crystal & symmetry & method & result \\
\hline
Sr$_3$In$_9$Ga$_2$ & Immm & r2SCAN meta-GGA & interband ε2 (3 eV) 13; interband ε2 (5 eV) 3.3 \\
YNiPdGe2 & I-4m2 & r2SCAN meta-GGA & quadrupole coupling size (Ge) 27.7 MHz; highest NQR line (Ge) 4.61 MHz \\
Sc$_3$IrPd$_2$Sn$_3$ & P-62m & r2SCAN meta-GGA & reflectance (450 nm) 43 %; reflectance (550 nm) 55 %; reflectance (633 nm) 53 %; reflectance (650 nm) 52 % \\
HfPd12In3 & P4/mmm & r2SCAN meta-GGA & states at the Fermi level 0.56 per eV per atom \\